DFT results

[PET-OMat-S (machine-learned potential)] ZrMoSi₂C₄ (space group P3m1) (remark: without LO-TO splitting): highest zone-center phonon frequency = 853 cm⁻¹